tetragonal SnTa2 [No. 139] was studied in r²SCAN, where its density of states within about 0.2 eV of the Fermi energy equals 0.384 states/eV per atom, its mean magnitude of the group velocity on the Fermi surface equals 5.512 10⁵ m/s, its G_Hill equals 91.04 GPa, its VRH-averaged elastic modulus E equals 233.1 GPa, its elastic stiffness coefficient c11 equals 260.2 GPa and its elastic stiffness coefficient c12 equals 144.9 GPa.